Task: estimate the LAK + Landauer transport result for Ta substituting for Al at the Σ3 (112)[1-10] symmetric tilt grain boundary in CsCl-type NiAl (2.49 solute atoms per nm²) (remark: the same calculation in r2SCAN missed its lab check on pure metals' clean boundaries; may not be converged).
Answer: ΔRA relative to the clean boundary 0.355 fΩ m², specific resistance 0.661 fΩ m², 1 − T̄ (T̄ = mean electron transmission probability) 40.8 % and area-normalized Landauer conductance 0.6176 ×10¹⁵ S/m²